Calculated properties

When a surface Pd atom (bonded to 9 Pd, and to Cl of the adsorbate; 0.1 Å above the adsorbate-free surface's top heavy atom; one of 6 alike) beside the adsorbed product of the step WCl5 → WCl4* + Cl* on Pd(111) (clean surface) (coverage 0.95 per nm²) is calculated with PBEsol ΔSCF on r2SCAN+rVV10 geometries (remark: its lab check passed, but had no case like this; the product may have lower forms), the core-level Pd 3d5/2 binding energy (from the Fermi level, calibrated to one measured line) is 334.93 eV and the core-level Pd 3d5/2 binding-energy shift (relative to the substrate's own line) is -0.16 eV.